Computed values

ωB97M-V with measured sublimation enthalpies and rev-vdW-DF2's formation energy of the solid predicts that the reaction 1/2 [Cu(Me-amd)]2(g) + 8/3 [AlH(CH3)2]2(g) → CuAl(s) + 1/3 Al(Me-amd)(CH3)2(g) + 2/3 AlH2(Me-amd)(g) + 10/3 Al(CH3)3(g) + 2 H2(g) (Me-amd: N,N'-dimethylacetamidinate) (remark: this method missed its lab check) has a reaction enthalpy at 298 K of -0.29 eV.
r²SCAN on HSE06 geometries gives W at an interstitial site (W(i)) in monoclinic HfO2 (charge -3, spin 1/2, about C1 symmetry, nucleus: Hf with 7 O at 2.05 to 2.24 Å, 4.4 Å from the atom with the most spin) (remark: hardly checked against measurements for such a metal; this charge is never the stable one; the isotropic part lacks core polarization) an isotropic component of the ¹⁷⁷Hf hyperfine tensor of 12.7 MHz and a ¹⁷⁷Hf anisotropic hyperfine parameter b (A∥ = a + 2b) of 0.74 MHz.
LAK with a full core hole on r²SCAN geometries predicts that an O atom (neighbours In at 2.12 Å (which has 4 O), In at 2.19 Å (5 O), In at 2.26 Å (4 O), In at 2.46 Å (5 O); 2.33 Å from the defect) at an O vacancy (charge 0; the missing O was bonded to 4 In; nearest metals In at 1.5 Å, In at 2.1 Å, In at 2.2 Å, In at 2.6 Å and Zn at 3.7 Å) in a-In–Ga–Zn–O with cation ratio In:Ga:Zn = 5:1:6 (broadening of 1 eV, energy axis shifted so the ZnO peak matches experiment) (remark: not checked against measurements; a learned potential made the glass) has a cross section at the 1st of 3 maxima in the O K-edge NEXAFS spectrum of 1.01 Mb, an absolute height of the 2nd of 3 peaks in the oxygen K-edge absorption spectrum of 0.69 Mb and an O K-edge NEXAFS cross section at the 3rd of 3 maxima of 0.84 Mb.
B2GP-PLYP-D3(BJ)//ωB97X-D3(BJ) gives gaseous HfCpBr (name: bromo(cyclopentadienyl)hafnium) (remark: not checked against measurements) a first VDE of the corresponding monoanion of 0.78 eV.
PBEsol on rescaled r²SCAN geometries predicts that a free-standing 0.76 nm diameter [110] nanowire of Al (space group Fm-3m) (8 atoms per repeat, 300 K, current along the wire) (remark: not checked against measurements) has a ballistic Landauer conductance of 11.6 G₀, a ballistic electrical conductance divided by cross-section area of 1.96 ×10¹⁵ S/m², a ratio of ballistic conductance per cross-sectional area to that of the bulk of 1.35 and a σ/σ_bulk (same constant τ) of 1.00.
RPBE//rev-vdW-DF2 predicts that *AlCl2 + *CuI → *AlCl2I + *Cu on Al-terminated θ-phase CuAl2(001) (remark: the saddle is only one stage's, and another may be higher; DFT didn't follow the whole path) has an activation energy relative to the separately adsorbed reactants of 0.67 eV.
PBEsol + Boltzmann transport with a constant mean free path gives MgNi6Si6 (space group P6/mmm, no. 191) (r2SCAN-optimized geometry) (remark: not checked against measurements) a three-axis average of the transverse orbital MR at a field-mean free path product of 100 T nm of 2.2 %, a three-axis average of the transverse orbital MR at a field-mean free path product of 1000 T nm of 54 %, a longitudinal orbital magnetoresistance Δρ/ρ at Bℓ = 100 T nm, averaged over three axes of 1.1 % and a longitudinal orbital magnetoresistance Δρ/ρ at Bℓ = 1000 T nm, averaged over three axes of 21 %.
rev-vdW-DF2//r²SCAN+rVV10 predicts that the reaction O-H* + HfCl4 → O-HfCl3* + HCl (first ligand exchange) on hydroxylated β-Ga2O3(010) with a terminal-OH coverage of 5.8 per nm² and a bridging-OH coverage of 5.8 per nm² (1.37 nm² surface cell) (remark: not checked against measurements) has a pre-reaction adsorption energy, negative when bound of -2.18 eV, an overall reaction energy, from separated reactants to separated products of -0.54 eV, an energy of the separated products relative to the separated reactants, at the best site found of -1.66 eV, a pre-desorption reaction energy, from separated reactants to adsorbed products of -0.67 eV and a desorption energy of the volatile product of 0.13 eV.
transition-state theory on ωB97M-V//r²SCAN+rVV10 predicts that the reaction [C5H7O2]* + Mo(NtBu)2(NMe2)2 → NMe2* + [C5H7O2]Mo(NtBu)2(NMe2) (Mo(NtBu)2(NMe2)2 = bis(tert-butylimido)bis(dimethylamido)molybdenum) at a full inhibitor layer of acetylacetone (enol) (bound by Hacac + NH2* → C5H7O2* + NH3; 3.4 per nm²) on amorphous Si3N4 with 4.3 NH2 and 4.3 NH per nm² (1.16 nm² cell, gas at 10 Pa) (remark: not checked against measurements; crowded by its periodic images; from a constrained structure, not a true saddle; its edge-sharing tetrahedra may be unusually reactive; one patch of a glass that a learned potential made; the final products' energy is unknown; the slab has a lower form; with estimated vibrations) has a log10 of the site-normalised net rate (s⁻¹) at 150 °C, parallel reactions not considered of -59.6, a log10 of the site-normalised net rate (s⁻¹) at 250 °C, parallel reactions not considered of -49.2 and a log10 of the site-normalised net rate (s⁻¹) at 350 °C, parallel reactions not considered of -42.1.
hybrid DFT (HSE06) predicts that H interstitial in amorphous In-Ga-O (In:Ga = 1:2) (averaged over samples) (remark: a learned potential made the glass; not checked against measurements; the RPA puts such levels lower in energy) has a charge transition level ε(+1/-1) below the CBM using the lowest-energy site of each charge state (-1 state restricted to the hydride) of -0.73 eV and a depth of the thermodynamic transition level ε(+1/-1) below the CBM, using the most stable site for each charge of -0.44 eV.
r²SCAN+rVV10 predicts that a (110)-stacked superlattice of perovskite-structured SrTiO3 and BaZrO3 (2 + 2 cation layers per period, relaxed at zero stress, P2) (remark: not checked against measurements; its symmetry isn't settled) has a mean bond distance around Sr of 2.790 Å, a shortest nearest-neighbour bond length at Sr sites of 2.583 Å, an ECoN(Sr) of 10.8, a maximum strontium offset with respect to its site in the ideal structure of 0.21 Å, a mean bond distance around Ba of 2.893 Å and a shortest nearest-neighbour bond length at Ba sites of 2.759 Å.
DLPNO-CCSD(T)/CBS//B3LYP-D4 plus ωB97M-V/SMD solvation predicts that the aqueous reaction Si(NH2)2NH(SiH2NH) (ring cluster model of silicon nitride) + OH⁻ with Si–N cleavage at Si(NH2)2-NH (extra explicit waters: 3, etchant: 1 M, mechanism: associative) (remark: this method missed its lab check) has a ΔG of the reactant complex vs. separated reactants (25 °C) of 33.3 kJ mol⁻¹, a free energy of TS1 (Si–O formation with H transfer) relative to the isolated reactants at 25 °C of 60.0 kJ mol⁻¹, a free energy of the adduct intermediate relative to the isolated reactants at 25 °C of 9.3 kJ mol⁻¹, a Gibbs free energy ΔG at 25 °C of the second transition state, in which the Si–N bond breaks and H is transferred, referenced to infinitely separated reactants of 16.2 kJ mol⁻¹ and a Gibbs free energy change from the separated reactants to the product complex at 25 °C of -86.2 kJ mol⁻¹.
DFT (r2SCAN) predicts that the CTB on (111) in Rh (space group Fm-3m, no. 225) (3% compressive strain normal to the plane, including the work done against the constant normal stress) (remark: not checked against measurements) has a planar fault energy of 113 mJ/m².
DFT (r2SCAN) predicts that an In atom (bonded to 6 O at 2.10 to 2.43 Å) (the higher in coupling of 2 such) in InGaZnO4 (amorphous) (pristine, quenched model 6) (remark: such values missed their lab check, which had only other elements; a learned potential made the glass) has a ¹¹⁵In quadrupolar coupling constant C_Q of 175 MHz and a quadrupole asymmetry parameter η of 0.67.
ωB97X-D3(BJ) gives gaseous TeMeBr⁻ (doublet, anion of: bromo(methyl)tellurium) a net Hirshfeld charge on the Te atom of -0.25 e, a Hirshfeld fragment charge of the CH3 ligand of -0.15 e, a net Hirshfeld charge on the Br atom of -0.60 e, a Hirshfeld ρ_s(Te) of 0.71, a net Hirshfeld spin population (α − β) on Me of 0.03 and a Hirshfeld ρ_s(Br) of 0.26.
PBE0-D3(BJ) gives gaseous BCl2 a r(B-Cl) between the central atom and the ligand of 1.719 Å, a q(B) of the central atom, IAO of 0.02 e and a net Bader charge on the B center of 1.42 e.
rev-vdW-DF2 gives the band of the in-plane vibration of H bonded to three Ru (the lower in wavenumber of 2 such; one mode per cell) at the reacting site before the step NMe2* + H* → HNMe2 (earlier: HNMe2 dissociates at a bond to H) on bare Ru(0001) (1.0 nm² cell) (remark: such values missed their lab check in r2SCAN+rVV10) a harmonic frequency of 756 cm-1.
DFT (r2SCAN) gives SiO2 (space group P3121, no. 152) (trigonal α-quartz lattice, (10-11)[-12-10] shear loading, other strains unconstrained) (remark: the indices depend on the axes' setting, which may be turned 180° about c from the usual one) a d(Si–O) of the most stretched bond at shear strain γ = 35% of 1.678 Å, a d(Si–O) of the most stretched bond at shear strain γ = 36.4% of 1.678 Å, a d(Si–O) of the most stretched bond at shear strain γ = 38.5% of 1.676 Å and a d(Si–O) of the most stretched bond at shear strain γ = 42% of 1.669 Å.
scalar-relativistic PBE0 predicts that an isolated pair of neutral Ne and La atoms (lowest electronic state found, relative to the separate atoms) (remark: not checked against measurements) has a V(r = 3 Å) of 0.088 eV.
LAK ΔSCF on r²SCAN geometries predicts that an O atom (neighbours Ga at 1.81 Å (which has 4 O), Ga at 1.86 Å (5 O), Ga at 2.29 Å (4 O); 2.44 Å from the defect) at interstitial H (charge -1; as H on metal; nearest metals Zn at 1.7 Å, Ga at 1.7 Å, Zn at 3.1 Å, Ga at 3.2 Å and Zn at 3.2 Å) in amorphous gallium zinc oxide with an atomic Ga:Zn ratio of 5:1 (remark: not checked against measurements; a learned potential made the glass; usually not the lowest form at this charge; includes a lasting rearrangement of the glass; without the cell's charged background, about 0.2 eV higher per unit of positive charge) has an E_B(O 1s) − ⟨E_B(O 1s, defect-free film)⟩ of -0.55 eV.
rev-vdW-DF2 gives the reaction SiFI* → SiI* + F* on Si-terminated IrSi(011) (axes b < a < c) (remark: this method missed its lab check) an intrinsic activation energy of the surface step, from the adsorbed reactant of 0.53 eV.
detailed balance with unit sticking on rev-vdW-DF2 gives MeCpH adsorbed on Ir(111) (MeCpH: 1-methylcyclopentadiene) (remark: this method missed its lab check on binding energies) a desorption rate constant at 200 °C, log10(k/s⁻¹) of -7.0, a desorption rate constant at 300 °C, log10(k/s⁻¹) of -2.4 and a desorption rate constant at 400 °C, log10(k/s⁻¹) of 0.7.
scalar-relativistic CCSD(T) gives an isolated pair of neutral Kr and Te atoms (lowest electronic state found, classical scattering by the repulsive part of the potential, by centre-of-mass energy) (remark: not checked against measurements) a momentum transfer cross-section σ_mt at a collision energy of 100 eV of 5.48 Å², a momentum transfer cross-section σ_mt at a collision energy of 300 eV of 3.35 Å², a momentum transfer cross-section σ_mt at a collision energy of 1000 eV of 1.83 Å² and a momentum transfer cross-section σ_mt at a collision energy of 3000 eV of 0.956 Å².
rev-vdW-DF2 predicts that the reaction CHCHC(O)CHCHCCH* → CHCHC(O)CHCHC* + CH* on Mo(110) (remark: not checked against measurements) has a ΔE of reaction with adsorbates at infinite separation of -0.47 eV.